With r²SCAN, we obtain for In₃AuO₆ (P-1, #2) (at 600 K) a 50% thermal conductivity accumulation frequency at 100 nm grain size of 78 cm⁻¹ and a 90% thermal conductivity accumulation frequency at 100 nm grain size of 278 cm⁻¹.
With r²SCAN, we obtain for AgCuGeSe3 (Cc) (at 300 K) a 50% thermal conductivity accumulation frequency at 100 nm grain size of 29 cm⁻¹ and a 90% thermal conductivity accumulation frequency at 100 nm grain size of 91 cm⁻¹.
Calculations on Al₂CaSr₂P₄ (C2/m, #12) (at 600 K) with r²SCAN yield a 50% thermal conductivity accumulation frequency at 100 nm grain size of 77 cm⁻¹ and a 90% thermal conductivity accumulation frequency at 100 nm grain size of 228 cm⁻¹.
With r²SCAN, we obtain for ordered ZnSiAs₁.₅P₀.₅ (C2, #5) (at 300 K) a 50% thermal conductivity accumulation frequency at 100 nm grain size of 69 cm⁻¹ and a 90% thermal conductivity accumulation frequency at 100 nm grain size of 160 cm⁻¹.